Calculated properties

the Pt-Rh compound PtRh3 (P4/mmm) was studied in PET-OMat-S (machine-learned potential), where its atomic volume equals 14 A^3/atom.